{"formula": "Eu₂CN₂Cl₂", "sg": "C2/m, no. 12", "case": "(100) slab, 4.7 Å film", "xc": "PBEsol", "γ_surf [J/m2]": 0.64}
{"formula": "Sr₂Ga₂Ge", "sg": "C2/m, no. 12", "case": "(010) slab, 8.4 Å film", "xc": "HISS", "remark": "doubtful: it includes the strain energy of another functional's geometry", "γ_surf [J/m2]": 0.77}
{"formula": "V₃C₂", "sg": "Cmcm, no. 63", "case": "(010) slab, 18.6 Å film", "xc": "r2SCAN", "density of states within about 0.2 eV of the Fermi energy [states/eV per atom]": 0.531}
{"formula": "Hf2VTa2C5", "sg": "Cm", "xc": "HSE06", "computed band-gap energy [eV]": 0.00}
{"formula": "Sr3TiAl2O9", "sg": "P-3m1", "case": "neutral Sr vacancy (site 1 of 2), 45-atom cell, from the pure elements", "xc": "r2SCAN", "defect formation enthalpy ΔH_f [eV]": 10.28}
{"formula": "Ir7Rh", "sg": "Fm-3m", "case": "Au substituting for Ir (next to 10 Ir and 2 Rh), 1 in 28", "xc": "PBEsol", "remark": "doubtful", "substitution energy [eV]": 0.96}
{"formula": "MgZnGeSiO₆", "sg": "Cc, no. 9", "xc": "LDA", "computed band-gap energy [eV]": 3.16}
{"formula": "SnGe₃", "sg": "P2/m, no. 10", "case": "(100) slab, 13.6 Å film, hydrogen-capped", "xc": "r2SCAN", "remark": "doubtful: a label or description may not fit the structure that was computed", "E_vac − E_CBM [eV]": 4.29}